With HSE06, we obtain for La(Hf)-C(O) in ferroelectric orthorhombic HfO2 (charge 0, spin 1/2, on the O site with 4 Hf at a mean 2.18 Å, about C1 symmetry, nucleus: La with 7 O at 2.28 to 2.77 Å and 1 C at 2.58 Å, part of the defect, 2.58 Å from the atom with the most spin) (remark: the electron may be partly the host's own) a net spin on the atom (in its Voronoi cell) of 0.016 electrons, a net p spin on the atom (in its PAW sphere) of 0.002 electrons, a net d spin on the atom (in its PAW sphere) of 0.006 electrons and a net f spin on the atom (in its PAW sphere) of 0.003 electrons.
Calculations on Ru on Si's site in 4H-SiC (P63mc) (4H polytype, charge -1, spin 1/2, on the hexagonal site of Si, about Cs symmetry, nucleus: Si with 4 C at 1.87 to 1.90 Å, 3.09 Å from the atom with the most spin, mean of 2 alike) with HSE06 yield a net spin on the atom (in its Voronoi cell) of 0.008 electrons, a net s spin on the atom (in its PAW sphere) of 0.001 electrons and a net p spin on the atom (in its PAW sphere) of 0.002 electrons.